Formula & Method & Remark & Computed electronic band gap taking tail states into account [eV] \\
\hline
amorphous silicon tantalum lanthanum oxynitride (Ta/(Si+Ta+La) = 0.45, La/(Si+Ta+La) = 0.1, N/(N+O) = 0.34) & HSE06 hybrid DFT & a learned potential made the glass & 3.49 \\
amorphous Si81Ta19 oxide & r2SCAN meta-GGA & a learned potential made the glass & 3.92 \\
amorphous lanthanum silicon aluminum oxynitride (Si/(La+Si+Al) = 0.35, Al/(La+Si+Al) = 0.24, N/(N+O) = 0.2) & HSE06 hybrid DFT & a learned potential made the glass & 4.29 \\
amorphous La0.65Si0.22Al0.13O1.61 & HSE06 hybrid DFT & a learned potential made the glass & 5.32 \\
amorphous Si59.5Al40.5 oxynitride with 22% N & HSE06 hybrid DFT & a learned potential made the glass & 4.76 \\
amorphous Ta45Si35La20 oxynitride with 30% N & HSE06 hybrid DFT & a learned potential made the glass & 3.57 \\
amorphous Si0.64Ta0.36O2.18 & HSE06 hybrid DFT & a learned potential made the glass & 5.26 \\
amorphous Ta0.44Al0.36La0.2O1.94 & HSE06 hybrid DFT & a learned potential made the glass & 5.09 \\
amorphous Al0.405Si0.375Ta0.12Y0.1O1.807 & r2SCAN meta-GGA & a learned potential made the glass & 3.92 \\
amorphous Al0.405Y0.36Si0.185Ti0.05O1.618 & HSE06 hybrid DFT & a learned potential made the glass & 4.82 \\
amorphous Si0.495Al0.405Y0.1O1.748 & HSE06 hybrid DFT & a learned potential made the glass & 5.75 \\
amorphous Al0.54Y0.36Si0.1O1.55 & HSE06 hybrid DFT & a learned potential made the glass & 5.39 \\
amorphous Si45Al35La20 oxide & HSE06 hybrid DFT & a learned potential made the glass & 5.68 \\
amorphous Al0.5La0.36Si0.14O1.57 & r2SCAN meta-GGA & a learned potential made the glass & 4.42 \\
amorphous La50Si37Ta13 oxide & r2SCAN meta-GGA & a learned potential made the glass & 4.20 \\
amorphous Al0.405Sr0.3Si0.295O1.498 & r2SCAN meta-GGA & a learned potential made the glass & 4.05 \\
amorphous Y0.36Si0.28Al0.22Ta0.14O1.78 & HSE06 hybrid DFT & a learned potential made the glass & 5.46 \\
amorphous Ta37Si35La28 oxynitride with 16% N & HSE06 hybrid DFT & a learned potential made the glass & 4.15 \\
amorphous silicon aluminum lanthanum oxynitride (Al/(Si+Al+La) = 0.24, La/(Si+Al+La) = 0.22, N/(N+O) = 0.2) & r2SCAN meta-GGA & a learned potential made the glass & 3.40 \\
amorphous Ta0.45Al0.35La0.2O1.95 & HSE06 hybrid DFT & a learned potential made the glass & 5.06 \\
amorphous Al0.405Y0.36Si0.145Ti0.09O1.618 & HSE06 hybrid DFT & a learned potential made the glass & 4.63 \\
amorphous tantalum silicon yttrium oxynitride (Si/(Ta+Si+Y) = 0.35, Y/(Ta+Si+Y) = 0.2, N/(N+O) = 0.4) & HSE06 hybrid DFT & a learned potential made the glass & 3.56 \\
amorphous Ta44Al31La20Si5 oxide & HSE06 hybrid DFT & a learned potential made the glass & 5.03 \\
amorphous Mg45Al40.5Si14.5 oxide & r2SCAN meta-GGA & a learned potential made the glass & 3.85 \\
amorphous Al0.56La0.2Ta0.18Si0.06O1.71 & HSE06 hybrid DFT & a learned potential made the glass & 5.36 \\